formula & space group & method & result \\
\hline
TlAl(BO3)2 & R-3, #148 & DFT (r2SCAN) & field gradient Vzz (Tl) -8.02 ×10²¹ V/m²; field gradient's asymmetry (Tl) 0.00; field gradient Vzz (Al) -0.178 ×10²¹ V/m²; field gradient's asymmetry (Al) 0.00; quadrupole coupling size (Al) 0.630 MHz; highest NQR line (Al) 0.189 MHz \\
tetragonal spinel Zn2GeO4 & - & DFT (r2SCAN) & electron density of states mass 0.27 m_e; effective density of conduction states at 300 K 3.4e+18 per cm³; distance to the next conduction band 2.72 eV; hole mass 2.2 m_e; hole density of states mass 7.0 m_e; effective density of valence states at 300 K 4.6e+20 per cm³ \\
ordered In0.4Ga0.6 & R-3m, #166 & DFT (r2SCAN) & resistivity times mean free path along worst axis 11.3 ×10⁻¹⁶ Ω m² \\
C10H8N2O4Zn & P-1, #2 & r2SCAN+rVV10 & distance to the next valence band 0.03 eV \\
Sc2Rh3Ga2 & C2/m, #12 & DFT (r2SCAN) & permittivity at 633 nm (ε1) 1.1; permittivity at 633 nm (ε2) 20 \\
La4MgNi2 & Cc, #9 & DFT (r2SCAN) & states at the Fermi level per eV per atom of its element (La 5d) 1.10; states at the Fermi level per eV per atom of its element (La 4f) 0.11; states at the Fermi level per eV per atom of its element (Ni 3d) 0.29 \\
Ba2Pt2Au & C2/c, #15 & DFT (r2SCAN) & states at the Fermi level per eV per atom of its element (Ba 5d) 0.28; states at the Fermi level per eV per atom of its element (Pt 5d) 0.14; states at the Fermi level per eV per atom of its element (Au 5d) 0.051 \\
Bi3Te2Cl10 & P-1, #2 & r2SCAN+rVV10 & energy above hull 13 meV/atom; cohesive energy 2.76 eV/atom; density 4.74 g/cm³; formation energy with spin-orbit coupling -0.960 eV/atom \\
RbPuSbO6 & Imma, #74 & DFT (r2SCAN) & nearest neighbours (Sb–O) 1.96 Å; nearest neighbours (Pu–O) 2.03 Å; nearest neighbours (Rb–O) 3.09 Å \\
Mg2ZnO3 & P-3m1, #164 & DFT (r2SCAN) & electron mass (in the ab plane) 0.34 m_e; electron mass (along c) 0.35 m_e \\
Ba2MnTe2F2 & P-4m2, #115 & r2SCAN+rVV10 & field gradient Vzz (Ba) 4.89 ×10²¹ V/m²; field gradient's asymmetry (Ba) 0.52; quadrupole coupling size (Ba) 27.9 MHz; highest NQR line (Ba) 14.6 MHz; field gradient Vzz (Mn) 0.43 ×10²¹ V/m²; field gradient's asymmetry (Mn) 0.00 \\
BaCeO3 & Pnma, #62 & r2SCAN shifted to the HSE06 gap & refractive index at long wavelengths 2.06; electronic permittivity 4.24; refractive index at 589 nm 2.12; birefringence at long wavelengths 0.019; birefringence at 589 nm 0.020; Abbe number 25 \\